First-principles data

According to GGA-PBEsol, the (100) surface of Zr3SiN [Cmcm] (6.9 Å film) has a workfunction of 3.24 eV. According to r2SCAN+SOC, ScAuZnIn(110) [F-43m] (9.4 Å thick) has a workfunction of 4.27 eV. According to r2SCAN meta-GGA, HfTi6Sn4(10-11) [R-3m] (9.5 Å thick) has a workfunction of 3.84 eV. At the DFT-LDA level, a (110)-oriented film of Pd2AuBi (approximately 9 Å thick) shows a workfunction of 4.79 eV. At the r2SCAN+D3(BJ) level, the (10-10) surface of Nb2Cu3Al [P63/mmc] (4.3 Å film) shows a workfunction of 3.89 eV. According to HSE06 hybrid DFT, Mg4LaIr2(001) [P42/mnm] (10.0 Å thick) has a workfunction of 3.55 eV. According to r2SCAN+D3(BJ)-ATM, MoIr5(010) [C2/m] (3.8 Å thick) has a workfunction of 5.37 eV. At the GGA-PBEsol level, ZrNiGe(100) [Pnma] (6.5 Å thick) shows a workfunction of 4.42 eV. At the MS-PBEl level, a (101)-oriented film of YNi2Cu4 (about 8 Å thick, orientation given in the ordered crystal's axes, with gold in place of the outermost copper) shows a workfunction of 4.83 eV. At the vdW-DF-cx level, a (0001)-oriented film of Mg4IrCu2 (ca. 14 Å thick, in the ordered crystal's own setting) shows a workfunction of 3.46 eV. At the vdW-DF2 level, La3Co(001) [Pnma] (16.2 Å thick) shows a workfunction of 3.06 eV. At the GAM level, iron on the manganese site (Fe_Mn) in a sheet of Mn2NiO8 (1-in-6 replacement) shows a workfunction of 7.31 eV. According to vdW-DF-cx, NbPt2(110) [I4/mmm] (7.2 Å thick) has a workfunction of 4.59 eV. According to OFR2, MgLa2Co2(101) [P4/mbm] (8.7 Å thick) has a workfunction of 2.41 eV. According to SCAN+rVV10, the (0001) surface of V2Mo2Al3 [R-3m] (12.3 Å film) has a workfunction of 4.45 eV. According to r2SCAN meta-GGA, Ag2Cu7(11-20) [P-31m] (4.6 Å thick) has a workfunction of 4.47 eV.